Calculated properties

Compound, Space group, Method, Result
As3Be2SbSr2, "Imm2, orthorhombic", DFT-PBE, density 5.01 g/cm³; energy above competing phases 16 meV/atom; cohesive energy 3.41 eV/atom; states at Fermi level 0.04 per eV per atom
AlCaLuO4, "I4mm, tetragonal", DFT (r2SCAN), formation energy -3.5 eV per atom
CrCsF3, "I4/mcm, tetragonal", DFT (r2SCAN), volume 17 Å³ per atom
sodium sulphite, "P-3, trigonal", DFT (r2SCAN), net magnetic moment 0.0 μB per atom
HIr3Sc, "Pm-3m, cubic", DFT (r2SCAN), density 16.52 g/cm³; cohesive energy 6.04 eV/atom; states at Fermi level 0.60 per eV per atom
Ca2IrAu, P4/mmm, DFT (r2SCAN), computed band gap 0.0 eV
Ni2Sb2ScV, "I-42d, tetragonal", DFT (r2SCAN), largest atomic moment 1.99 μB; magnetisation 0.22 T; size of the spin polarisation at Fermi level 100 %; lead of parallel spins over the best other order 37.2 meV per magnetic atom
GaMnRh, "P63/mmc, hexagonal", DFT (r2SCAN), volume 14 Å³ per atom